According to AM05, GaAlB2N4 in R3m (remark: doubtful: it includes the strain energy of another functional's geometry) has a formation energy from the elements of -0.94 eV/atom. At the RPA@r2SCAN level, lithium aluminum oxide (LiAlO2) in R-3m shows a formation energy from the elements of -2.82 eV/atom. In experiments on LiAlO2 (phase not stated), the formation enthalpy is -1190 kJ/mol (298 K).